* triclinic C13H10AgF3N4O3S (space group P-1): r2SCAN+rVV10 2p orbital population per F atom (occupied states) 5.1, fluorine 2p band centre (filled states only, valence band top at zero) -6.81 eV
* RbAc2AlS5 (space group I4/mcm): r2SCAN+rVV10 3p orbital population per S atom (occupied states) 4.8, sulfur 3p band centre (filled states only, valence band top at zero) -2.16 eV
* monoclinic La2YScSe6 (space group P2_1/c): r2SCAN+rVV10 5d orbital population per La atom (occupied states) 1.7, 4f orbital population per La atom (occupied states) 0.2, lanthanum 4f band centre (filled states only, valence band top at zero) -1.45 eV, 4d orbital population per Y atom (occupied states) 1.8, 3d orbital population per Sc atom (occupied states) 1.6, 4p orbital population per Se atom (occupied states) 4.7
* NiRh3Ir (space group P-1): DFT-r2SCAN 3d orbital population per Ni atom (occupied states) 8.7, E_F-referenced center of mass of the occupied Ni 3d partial DOS -2.11 eV, 4d orbital population per Rh atom (occupied states) 8.2, E_F-referenced center of mass of the occupied Rh 4d partial DOS -3.18 eV, 5d orbital population per Ir atom (occupied states) 7.8, E_F-referenced center of mass of the occupied Ir 5d partial DOS -3.70 eV
* Cu2TiSb (space group P4/mmm): DFT-r2SCAN 3d orbital population per Cu atom (occupied states) 9.7, E_F-referenced center of mass of the occupied Cu 3d partial DOS -3.31 eV, 3d orbital population per Ti atom (occupied states) 3.2, E_F-referenced center of mass of the occupied Ti 3d partial DOS -2.02 eV, 5s orbital population per Sb atom (occupied states) 1.6, E_F-referenced center of mass of the occupied Sb 5s partial DOS -10.70 eV
* CdZnS2 (space group Cm): DFT-r2SCAN 4d orbital population per Cd atom (occupied states) 10, cadmium 4d band centre (filled states only, valence band top at zero) -7.69 eV, 3d orbital population per Zn atom (occupied states) 10, zinc 3d band centre (filled states only, valence band top at zero) -6.05 eV, 3p orbital population per S atom (occupied states) 5.2, sulfur 3p band centre (filled states only, valence band top at zero) -2.30 eV
* monoclinic Hf2CuGa2 (space group C2/m): DFT-r2SCAN 5d orbital population per Hf atom (occupied states) 3.0, E_F-referenced center of mass of the occupied Hf 5d partial DOS -2.01 eV, 3d orbital population per Cu atom (occupied states) 9.6, E_F-referenced center of mass of the occupied Cu 3d partial DOS -3.63 eV, 4s orbital population per Ga atom (occupied states) 1.1, E_F-referenced center of mass of the occupied Ga 4s partial DOS -7.04 eV
* K2BaPbBi2 (space group Pmc21): r2SCAN+rVV10 3p orbital population per K atom (occupied states) 6.0, potassium 3p band centre (filled states only, valence band top at zero) -15.47 eV, 5p orbital population per Ba atom (occupied states) 6.0, barium 5p band centre (filled states only, valence band top at zero) -13.97 eV, 6s orbital population per Pb atom (occupied states) 1.8, lead 6s band centre (filled states only, valence band top at zero) -8.47 eV
* C6H4MoN6O8Zn2 (space group I-42m): r2SCAN+rVV10 3d orbital population per Zn atom (occupied states) 9.9, zinc 3d band centre (filled states only, valence band top at zero) -4.36 eV, 4d orbital population per Mo atom (occupied states) 3.4, molybdenum 4d band centre (filled states only, valence band top at zero) -4.05 eV, 2p orbital population per C atom (occupied states) 2.6, carbon 2p band centre (filled states only, valence band top at zero) -4.60 eV
* trigonal MgTiTeO6 (space group P-31c): DFT-r2SCAN 2p orbital population per O atom (occupied states) 5.0, oxygen 2p band centre (filled states only, valence band top at zero) -2.24 eV
* orthorhombic YSnSi (space group Cmcm): DFT-r2SCAN 4d orbital population per Y atom (occupied states) 2.2, E_F-referenced center of mass of the occupied Y 4d partial DOS -2.20 eV, 5s orbital population per Sn atom (occupied states) 1.4, E_F-referenced center of mass of the occupied Sn 5s partial DOS -7.25 eV, 5p orbital population per Sn atom (occupied states) 2.7, E_F-referenced center of mass of the occupied Sn 5p partial DOS -2.77 eV
* hexagonal Ca2La3Si3O13 (space group P6_3/m): DFT-r2SCAN 5d orbital population per La atom (occupied states) 1.1, lanthanum 5d band centre (filled states only, valence band top at zero) -2.40 eV, 4f orbital population per La atom (occupied states) 0.2, lanthanum 4f band centre (filled states only, valence band top at zero) -1.44 eV, 3p orbital population per Si atom (occupied states) 0.9, silicon 3p band centre (filled states only, valence band top at zero) -3.38 eV
* orthorhombic Pr4Ni7In8 (space group Cmmm): DFT-r2SCAN 5d orbital population per Pr atom (occupied states) 2.3, E_F-referenced center of mass of the occupied Pr 5d partial DOS -2.31 eV, 3d orbital population per Ni atom (occupied states) 8.9, E_F-referenced center of mass of the occupied Ni 3d partial DOS -1.73 eV, 5s orbital population per In atom (occupied states) 1.1, E_F-referenced center of mass of the occupied In 5s partial DOS -5.92 eV
* Rb3PaNp3S8 (space group R-3m): r2SCAN+rVV10 5f orbital population per Np atom (occupied states) 4.2, neptunium 5f band centre (filled states only, valence band top at zero) -1.07 eV, 3p orbital population per S atom (occupied states) 4.7, sulfur 3p band centre (filled states only, valence band top at zero) -3.60 eV
* PrZnSn (space group P63/mmc): DFT-r2SCAN 5p orbital population per Sn atom (occupied states) 3.4, E_F-referenced center of mass of the occupied Sn 5p partial DOS -2.32 eV
* tetragonal Ti2MoSi2 (space group P4/mbm): DFT-r2SCAN 3d orbital population per Ti atom (occupied states) 3.0, E_F-referenced center of mass of the occupied Ti 3d partial DOS -2.21 eV, 4d orbital population per Mo atom (occupied states) 5.4, E_F-referenced center of mass of the occupied Mo 4d partial DOS -2.26 eV, 3p orbital population per Si atom (occupied states) 3.0, E_F-referenced center of mass of the occupied Si 3p partial DOS -3.78 eV
* monoclinic C2H8NBr (space group P2_1/m): r2SCAN+rVV10 2p orbital population per C atom (occupied states) 3.1, carbon 2p band centre (filled states only, valence band top at zero) -4.52 eV, 1s orbital population per H atom (occupied states) 0.6, hydrogen 1s band centre (filled states only, valence band top at zero) -5.50 eV, 2p orbital population per N atom (occupied states) 3.9, nitrogen 2p band centre (filled states only, valence band top at zero) -7.50 eV
* rhombohedral KBiPo2 (space group R-3m): r2SCAN+rVV10 3p orbital population per K atom (occupied states) 6.0, potassium 3p band centre (filled states only, valence band top at zero) -13.97 eV, 6s orbital population per Bi atom (occupied states) 2.0, bismuth 6s band centre (filled states only, valence band top at zero) -10.17 eV, 6p orbital population per Bi atom (occupied states) 2.6, bismuth 6p band centre (filled states only, valence band top at zero) -2.65 eV
* monoclinic Ba3Sr5Cu4Co4O24 (space group Cm): r2SCAN+U 5p orbital population per Ba atom (occupied states) 5.9, E_F-referenced center of mass of the occupied Ba 5p partial DOS -9.90 eV, 3d orbital population per Cu atom (occupied states) 8.9, E_F-referenced center of mass of the occupied Cu 3d partial DOS -3.38 eV, 3d orbital population per Co atom (occupied states) 6.8, E_F-referenced center of mass of the occupied Co 3d partial DOS -4.77 eV
* triclinic C20H13BrO2S (space group P-1): r2SCAN+rVV10 3p orbital population per S atom (occupied states) 2.7, sulfur 3p band centre (filled states only, valence band top at zero) -5.51 eV, 4p orbital population per Br atom (occupied states) 5.0, bromine 4p band centre (filled states only, valence band top at zero) -2.72 eV
* La4BiSbS2 (space group P2/m): r2SCAN+rVV10 5d orbital population per La atom (occupied states) 2.0, 4f orbital population per La atom (occupied states) 0.2, E_F-referenced center of mass of the occupied La 4f partial DOS -2.00 eV, 6s orbital population per Bi atom (occupied states) 1.5, E_F-referenced center of mass of the occupied Bi 6s partial DOS -10.68 eV, 6p orbital population per Bi atom (occupied states) 3.6
* orthorhombic LiAuThTe3 (space group Cmcm): r2SCAN+rVV10 5d orbital population per Au atom (occupied states) 9.7, gold 5d band centre (filled states only, valence band top at zero) -4.57 eV, 6d orbital population per Th atom (occupied states) 2.6, 5f orbital population per Th atom (occupied states) 0.6, thorium 5f band centre (filled states only, valence band top at zero) -1.56 eV, 5s orbital population per Te atom (occupied states) 1.8
* triclinic C16H15ClN2O6 (space group P-1): r2SCAN+rVV10 2p orbital population per N atom (occupied states) 3.0, nitrogen 2p band centre (filled states only, valence band top at zero) -6.63 eV, 3p orbital population per Cl atom (occupied states) 5.0, chlorine 3p band centre (filled states only, valence band top at zero) -3.33 eV
* monoclinic FeAsP (space group P2_1/c): DFT-r2SCAN 3p orbital population per P atom (occupied states) 3.4, phosphorus 3p band centre (filled states only, valence band top at zero) -3.70 eV
* hexagonal LaCeH2Cl4 (space group P-6m2): r2SCAN+rVV10 5d orbital population per La atom (occupied states) 1.6, 4f orbital population per La atom (occupied states) 0.2, lanthanum 4f band centre (filled states only, valence band top at zero) -3.38 eV, 5d orbital population per Ce atom (occupied states) 1.7, 4f orbital population per Ce atom (occupied states) 1.2, cerium 4f band centre (filled states only, valence band top at zero) -0.30 eV
* monoclinic BaN (space group C2/m): r2SCAN+rVV10 5p orbital population per Ba atom (occupied states) 5.9, E_F-referenced center of mass of the occupied Ba 5p partial DOS -13.78 eV, 2p orbital population per N atom (occupied states) 3.8, E_F-referenced center of mass of the occupied N 2p partial DOS -4.46 eV
* tetragonal PtGaCrO6 (space group P4_2nm): DFT-r2SCAN 3d orbital population per Cr atom (occupied states) 3.9, E_F-referenced center of mass of the occupied Cr 3d partial DOS -3.40 eV, 2p orbital population per O atom (occupied states) 4.8, E_F-referenced center of mass of the occupied O 2p partial DOS -3.80 eV
* hexagonal La3PdPt2In3 (space group P-62m): DFT-r2SCAN 5d orbital population per Pt atom (occupied states) 8.9, E_F-referenced center of mass of the occupied Pt 5d partial DOS -3.25 eV, 5s orbital population per In atom (occupied states) 1.2, E_F-referenced center of mass of the occupied In 5s partial DOS -5.55 eV, 5p orbital population per In atom (occupied states) 2.0, E_F-referenced center of mass of the occupied In 5p partial DOS -2.26 eV
* tetragonal Pt4CuAl3 (space group I4/mmm): DFT-r2SCAN 5d orbital population per Pt atom (occupied states) 9.1, E_F-referenced center of mass of the occupied Pt 5d partial DOS -4.41 eV, 3d orbital population per Cu atom (occupied states) 9.8, E_F-referenced center of mass of the occupied Cu 3d partial DOS -2.90 eV, 3p orbital population per Al atom (occupied states) 2.2, E_F-referenced center of mass of the occupied Al 3p partial DOS -5.28 eV
* orthorhombic Sc5Mo2C7 (space group Cmmm): DFT-r2SCAN 3d orbital population per Sc atom (occupied states) 1.8, E_F-referenced center of mass of the occupied Sc 3d partial DOS -2.53 eV, 4d orbital population per Mo atom (occupied states) 5.0, E_F-referenced center of mass of the occupied Mo 4d partial DOS -3.10 eV, 2p orbital population per C atom (occupied states) 3.3, E_F-referenced center of mass of the occupied C 2p partial DOS -3.79 eV
* TlPu3O9 (space group P-1): r2SCAN+U 6s orbital population per Tl atom (occupied states) 1.8, thallium 6s band centre (filled states only, valence band top at zero) -3.41 eV, 6p orbital population per Tl atom (occupied states) 0.4, thallium 6p band centre (filled states only, valence band top at zero) -2.98 eV, 6d orbital population per Pu atom (occupied states) 1.5, plutonium 6d band centre (filled states only, valence band top at zero) -3.93 eV
* monoclinic C2H6O6S2Zn (space group Cc): r2SCAN+rVV10 2p orbital population per O atom (occupied states) 4.8, oxygen 2p band centre (filled states only, valence band top at zero) -4.07 eV, 3p orbital population per S atom (occupied states) 2.4, sulfur 3p band centre (filled states only, valence band top at zero) -4.92 eV